{"compound": "AuAl intermetallic", "space_group": "P2₁/m", "system": "Al vacancy (VAl), β = 92°", "method": "DFT-r2SCAN", "remark": "not checked against measurements", "activation volume of migration along the b axis [Å³]": 5.1, "harmonic transition state theory (hTST) attempt frequency for jumps along b [THz]": 1.4, "unstable-mode frequency (magnitude) at the saddle point for diffusion along the b axis [THz]": 3.3}
{"compound": "B4 ZnO", "system": "Ta dopant on a Zn site (TaZn), defect charge +3, conc. 1E20 cm-3, w/o free-carrier scattering, directional avg.", "method": "HSE06 (partly with r2SCAN force constants) + T-matrix and Boltzmann transport", "remark": "the same calculation in r2SCAN missed its lab check on dopants that give free carriers; the defect's scattering is probably a little low", "lattice thermal conductivity at 300 K with defect scattering from force-constant changes only [W/(m K)]": 26.5}
{"compound": "Si at the hcp Ru Σ7 (213̄0)[0001] symmetric tilt GB", "system": "A = 0.61 nm² per solute", "method": "DFT-r2SCAN", "remark": "only its sign was checked against measurements; the host has moments that may be an artifact", "Rice-Wang ΔW_sep per solute, no solute migration to a better surface site after cleavage (< 0 embrittling) [eV]": -0.23, "change in the Griffith work of interfacial separation due to the solute (solute left at the site where cleavage finds it) [J m⁻²]": -0.06}
{"compound": "gas-phase dissociative electron attachment e⁻ + GeCl3(OPh) → GeCl3 + OPh⁻", "method": "ωB97M-V//ωB97X-D3(BJ)", "remark": "not checked against measurements", "thermodynamic threshold energy at 0 K [eV]": 0.62}
{"compound": "corundum (Al₂O₃)", "system": "orientationally averaged", "method": "PBEsol (partly with r2SCAN force constants) + Boltzmann transport (3- and 4-phonon and isotope scattering)", "remark": "not checked against measurements", "κL (300 K, boundary MFP 20 nm) [W/(m K)]": 12.7, "κL (300 K, boundary MFP 100 nm) [W/(m K)]": 21.4, "κL (300 K, boundary MFP 1000 nm) [W/(m K)]": 31.2}
{"compound": "surface reaction SiH₃CH₃* → SiH₂CH₃* + H* on the Si-terminated PtSi(011) surface (axes b < a < c)", "method": "RPBE//rev-vdW-DF2", "remark": "not checked against measurements", "reaction energy at infinite separation of the adsorbed species [eV]": -1.32}
{"compound": "hydrogenated amorphous silicon carbonitride (SiCN:H) with 39% H (modelled as Si36N22C28H54)", "system": "reaction Si-N + HCl → Si-Cl + H-N of one molecule with one Si-N bond, at one 1.77 Å bond picked for a low transition state, with the attacked Si bonded to 2 N and 2 C, and the leaving N to 1 H and 2 Si at angles of 116° and 118° to the bond", "method": "rev-vdW-DF2 on r2SCAN+rVV10 geometries", "remark": "the same calculation in r2SCAN+rVV10 missed its lab check on reaction energies; the glass is a bond-switching model; the molecule falls apart with no barrier; the attacked bond doesn't fully break", "reaction energy ΔE referenced to the isolated molecule and the bare glass, negative if favorable [eV]": -0.82}
{"compound": "wurtzite AlN alloyed with Mg and Ta at 25% and 12.5% of the cation sites, respectively", "system": "(0001) film, -2% biaxial strain, Al₃₀Mg₁₂Ta₆N₄₈ SQS cell, homogeneous polarization switching via the h-BN-like structure", "method": "DFT-PBEsol", "remark": "the same calculation in r2SCAN+rVV10 missed its lab check; real films switch at far lower fields", "forward-switching intrinsic Ec, from the steepest gradient of the energy–polarization path [MV/cm]": 29.8, "backward intrinsic coercive field (maximum-slope estimate from the switching path) [MV/cm]": 28.1}
{"compound": "amorphous Si₃N₄ with surface densities of 4.3 NH₂ and 4.3 NH per nm²", "system": "reaction N-H* + MoO2Cl2 → N-MoO2Cl* + HCl at a full inhibitor layer of benzenethiol (bound by PhSH + NH2* → C6H5S* + NH3; 3.4 per nm²), less one molecule per cell,, 10 Pa gas pressure, 1.16 nm² cell", "method": "transition-state theory on r2SCAN+rVV10", "remark": "not checked against measurements; its edge-sharing tetrahedra may be unusually reactive; one patch of a glass that a learned potential made; other bonds change too; the slab has a lower form; with estimated vibrations", "log10(r_net / s⁻¹) per site at 250 °C, competing reactions neglected": -2.4, "log10(r_net / s⁻¹) per site at 400 °C, competing reactions neglected": -1.9, "log10(r_net / s⁻¹) per site at 550 °C, competing reactions neglected": -1.6}
{"compound": "isolated neutral Cd–Ba diatomic system", "system": "b = 0 trajectory on the lowest electronic state found, as a function of relative translational energy", "method": "scalar-relativistic PBE0", "remark": "not checked against measurements", "distance of closest approach at 1000 eV [angstrom]": 0.734, "distance of closest approach at 3000 eV [angstrom]": 0.530}
{"compound": "loss of H⁻ from gaseous FeH(CO)₂⁻ to give Fe(CO)₂", "method": "ωB97M-V//ωB97X-D3(BJ)", "remark": "not checked against measurements; the double hybrid and the other functionals disagree; unsure, as CCSD(T) disagrees; spin-contaminated", "E_diss at 0 K [eV]": 3.21}
{"compound": "gas-phase dissociation SiMeF3 → SiMeF2 + F", "method": "CCSD(T)//ωB97X-D3(BJ)", "remark": "not checked against measurements", "bond dissociation energy (BDE) at 0 K [eV]": 7.12}
{"compound": "ZnO (P63mc) with Br on 2.78% of the O sites (1.2×10²¹ cm⁻³)", "system": "periodic array of neutral dopants, at the undoped r2SCAN lattice, no spin-orbit coupling", "method": "LAK on r2SCAN geometries", "remark": "the same calculation in HSE06 missed its lab check", "calculated bandgap shift of the undoped host with the same number of added electrons and a uniform compensating background [eV]": -0.009, "increase in the absorption threshold energy on adding the same number of electrons to the undoped host in jellium [eV]": 1.313, "electron effective mass from the plasma frequency (undoped host in jellium, same n) [m0]": 0.469, "unscreened plasma energy ħω_p of the undoped host at the same electron density in jellium [eV]": 1.86}
{"compound": "ordered In₀.₇₅Al₀.₂₅As", "space_group": "P4̄3m", "system": "H interstitial defect (Hᵢ), atomically ordered alloy", "method": "r2SCAN+rVV10 with HSE06 band edges", "remark": "a lower state may be missing", "most positive thermodynamically stable charge state [e]": 1, "minimum stable charge state [e]": -1}
{"compound": "free-standing (100) slab of tetragonal (P42/nmc) ZrO₂ with 8 cation layers", "system": "Miller indices referred to a 3.6 × 3.6 × 5.2 Å cell, 3 NH₃ adsorbed per 37 Å² surface cell on each side", "method": "r2SCAN+rVV10", "remark": "not checked against measurements", "σ_surf along the 5.20 Å cell vector (tension-positive convention) [N/m]": -0.74, "surface stress component perpendicular to the 5.20 Å axis (positive in tension) [N/m]": 3.34, "absolute shear surface stress along the 5.20 Å lattice vector [N/m]": 0.15}
{"compound": "inward migration of atomic hydrogen at the (111) surface of palladium", "system": "1.7 H atoms/nm², from the lowest-energy site within 2.15 Å below the surface to the lowest-energy site at a depth of 2.15–4.3 Å", "method": "RPBE on rescaled rev-vdW-DF2 geometries", "overall activation barrier Ea (not ZPE-corrected) [eV]": 0.28}